Calculated properties

According to TASK, RbLiIrCl6 [P312] has a N(E) within ~0.4 eV of E_F of 0.513 states/eV per atom, a near-E_F spin polarization of -66.56 % and a largest local magnetic moment (spin contribution) of 0.624 Bohr magnetons.

At the r2SCAN level, ZrNbCAs [P-3m1] shows a N(E) within ~0.4 eV of E_F of 0.346 states/eV per atom.

At the optB86b-vdW level, Ba3Ta2O3S4 [P63] shows a N(E) within ~0.4 eV of E_F of 0.304 states/eV per atom.

At the HSE12 level, Pt5Al7 [Amm2] shows a N(E) within ~0.4 eV of E_F of 0.257 states/eV per atom.